Calculated properties

Formula, Case, Theory, Remark, Adsorption energy before reaction (negative if bound) [eV]
(101) face of α-cristobalite (SiO₂) bearing 4.9 single silanols (≡Si–OH) per square nanometre, "reaction O-Al(NMe2)2* + NH3 → O-Al(NH2)(NMe2)* + HNMe2 (co-reactant's ligand exchange; following O-H* + Al(NMe2)3 → O-Al(NMe2)2* + HNMe2; the grafted Al is bonded to one O and one OH of the surface), simulation cell of area 1.63 nm²", HSE06-D3(BJ)//r²SCAN+rVV10 with a CCSD(T) cluster correction, not checked against measurements; includes a rearrangement of the surface, -0.92